First-principles data

crystal & symmetry & functional & ΔE$_{f}$ [eV per atom] \\
\hline
monoclinic CaO$_{8}$P$_{2}$Sn & C2/m & r²SCAN & -2.55 \\